{"compound": "Ti4Zn2O", "space_group": "#12", "method": "DFT (PBEsol)", "shear modulus G [GPa]": 72, "E-modulus [GPa]": 186}
{"compound": "Ba3Nb5O15", "space_group": "P4/mbm", "method": "DFT (r2SCAN)", "shear modulus G [GPa]": 99, "E-modulus [GPa]": 249}